rhombohedral Na4Bi3MnSe8 (R-3m, no. 166)
functional: r²SCAN+rVV10
ρ × λ (worst axis): 226 ×10⁻¹⁶ Ω m²
degree of spin polarization of the current: 100 %

hexagonal Ti6CuSn2 (P-62m, no. 189)
functional: r²SCAN
ρ × λ (worst axis): 65.6 ×10⁻¹⁶ Ω m²

orthorhombic Y3Au4Sn4 (Immm, no. 71)
functional: r²SCAN
ρ × λ (worst axis): 80.7 ×10⁻¹⁶ Ω m²

Ca3Ag5F12 (P-62m)
functional: r²SCAN
ρ × λ (worst axis): 600 ×10⁻¹⁶ Ω m²
degree of spin polarization of the current: -98 %

orthorhombic Ba6Zn5In (Cmmm, no. 65)
functional: r²SCAN
ρ × λ (worst axis): 25.8 ×10⁻¹⁶ Ω m²

CaAu3Al7 (R-3c)
functional: r²SCAN
ρ × λ (worst axis): 23.5 ×10⁻¹⁶ Ω m²

tetragonal CaY5Mg4 (P4/mmm, no. 123)
functional: r²SCAN
ρ × λ (worst axis): 54.7 ×10⁻¹⁶ Ω m²
degree of spin polarization of the current: -10 %

tetragonal Ti2Ni9Rh (P4/mmm, no. 123)
functional: r²SCAN
ρ × λ (worst axis): 97.6 ×10⁻¹⁶ Ω m²

orthorhombic Ca3Ni3Cu (Cmcm, no. 63)
functional: r²SCAN
ρ × λ (worst axis): 21.9 ×10⁻¹⁶ Ω m²

tetragonal GdNiCuSi2 (I-4m2, no. 119)
functional: r²SCAN
ρ × λ (worst axis): 14.4 ×10⁻¹⁶ Ω m²

Ca2InBi5 (Cmmm)
functional: r²SCAN+rVV10
ρ × λ (worst axis): 14.2 ×10⁻¹⁶ Ω m²

Ti4W2Ga3C3 (C2/c)
functional: r²SCAN
ρ × λ (worst axis): 43.6 ×10⁻¹⁶ Ω m²

monoclinic Hf2Pd3Zn2 (C2/m, no. 12)
functional: r²SCAN
ρ × λ (worst axis): 22.5 ×10⁻¹⁶ Ω m²

orthorhombic Co2NiPt3 (Cmmm, no. 65)
functional: r²SCAN
ρ × λ (worst axis): 10.5 ×10⁻¹⁶ Ω m²
degree of spin polarization of the current: 60 %

orthorhombic Nd3NiGa10 (Pmmm, no. 47)
functional: r²SCAN
ρ × λ (worst axis): 68.8 ×10⁻¹⁶ Ω m²

monoclinic NiPd6Au2 (C2/m, no. 12)
functional: r²SCAN
ρ × λ (worst axis): 16.3 ×10⁻¹⁶ Ω m²
degree of spin polarization of the current: 48 %

orthorhombic Ti6NbPd5 (Immm, no. 71)
functional: r²SCAN
ρ × λ (worst axis): 19.2 ×10⁻¹⁶ Ω m²

tetragonal MnPt5Si (P4/mmm, no. 123)
functional: r²SCAN
ρ × λ (worst axis): 12.0 ×10⁻¹⁶ Ω m²
degree of spin polarization of the current: 25 %

Nb2Fe3Al (P63/mmc)
functional: r²SCAN
ρ × λ (worst axis): 22.8 ×10⁻¹⁶ Ω m²

hexagonal MoCuP2 (P6_3/mmc, no. 194)
functional: r²SCAN
ρ × λ (worst axis): 22.1 ×10⁻¹⁶ Ω m²

BaSrCa2Au4 (R-3m)
functional: r²SCAN
ρ × λ (worst axis): 29.1 ×10⁻¹⁶ Ω m²

Ti6TaAl5 (Cmmm)
functional: r²SCAN
ρ × λ (worst axis): 25.2 ×10⁻¹⁶ Ω m²

V2N (Pbcn)
functional: r²SCAN
ρ × λ (worst axis): 15.8 ×10⁻¹⁶ Ω m²

orthorhombic Ca3Ag4Ga4 (Immm, no. 71)
functional: r²SCAN
ρ × λ (worst axis): 17.7 ×10⁻¹⁶ Ω m²

tetragonal Mg6AgGa (I4/mmm, no. 139)
functional: r²SCAN
ρ × λ (worst axis): 11.2 ×10⁻¹⁶ Ω m²

orthorhombic VBi (Pmma, no. 51)
functional: r²SCAN+rVV10
ρ × λ (worst axis): 70.9 ×10⁻¹⁶ Ω m²
degree of spin polarization of the current: -23 %

La2CoSb4 (P-4m2)
functional: r²SCAN+rVV10
ρ × λ (worst axis): 257 ×10⁻¹⁶ Ω m²

tetragonal TaCr3Pt12 (P4/mmm, no. 123)
functional: r²SCAN
ρ × λ (worst axis): 17.8 ×10⁻¹⁶ Ω m²
degree of spin polarization of the current: 10 %

trigonal LaMgRh2Si2 (P-3m1, no. 164)
functional: r²SCAN
ρ × λ (worst axis): 17.5 ×10⁻¹⁶ Ω m²

Y6Cu5Au (Cmmm)
functional: r²SCAN
ρ × λ (worst axis): 15.9 ×10⁻¹⁶ Ω m²

Ti4MnPt5 (Pmmm)
functional: r²SCAN
ρ × λ (worst axis): 24.9 ×10⁻¹⁶ Ω m²
degree of spin polarization of the current: -3 %

tetragonal Sc5ZrAl4 (P4/mmm, no. 123)
functional: r²SCAN
ρ × λ (worst axis): 46.1 ×10⁻¹⁶ Ω m²